Simulation summary

We ran r²SCAN on KTcBr6 (space group R-3) (remark: doubtful: a missing or small moment may come from starting with too little spin, or none) and found that its formation energy is -0.86 eV per atom. When r-BS (space group R-3m) is calculated with DFT-LDA, the formation energy is -0.52 eV per atom. When Mg3TaO4 (space group Cmmm) is calculated with MACE-MPA-0 (machine-learned potential), the formation energy is -2.33 eV per atom. When Be3Cd3SeTe5 (space group P3m1) is calculated with SCAN+rVV10, the formation energy is -0.41 eV per atom. When Cu3Ti-type Cu3Sn is calculated with r²SCAN, the formation energy is 0.03 eV per atom. In experiments on it, the formation enthalpy is -32.8 kJ/mol, or -0.085 eV/atom (orthorhombic Cu3Ti type). We ran GGA-PBEsol on CaAgGe (space group P63/mmc) and found that its formation energy is -0.46 eV per atom. We ran GGA-PBEsol on ordered Sn0.3125Ge0.25Si0.4375 (space group Pm) and found that its formation energy is 0.14 eV per atom. We ran r²SCAN on ordered HgBeSe0.5Te1.5 (space group P3m1) and found that its formation energy is -0.26 eV per atom. When HfTa3CN2 (space group Imm2) is calculated with r²SCAN, the formation energy is -1.10 eV per atom. When Pd6Mn5Fe (space group C2/m) is calculated with MACE-MPA-0 (machine-learned potential) (remark: not the ground state), the formation energy is -0.10 eV per atom. We ran DFT-LDA on CsInTlBi (space group R3m) (remark: doubtful: it relaxed to a cell whose proportions differ from the given one's by over 8%) and found that its formation energy is -0.21 eV per atom. When Ca5Pt4 (space group C2/m) is calculated with r²SCAN, the formation energy is -0.91 eV per atom. When Cd4Hg3Se3Te4 (space group R3m) is calculated with PET-OMAD-S (machine-learned potential), the formation energy is -0.33 eV per atom. We ran SevenNet-l3i5 (machine-learned potential) on URuB4 (space group Cmmm) and found that its formation energy is -0.54 eV per atom. We ran AM05 on Y2W (space group I4/mmm) (remark: doubtful: it includes the strain energy of another functional's geometry) and found that its formation energy is 0.53 eV per atom. We ran MACE-MPA-0 (machine-learned potential) on CoFe (space group R-3m) and found that its formation energy is 0.05 eV per atom.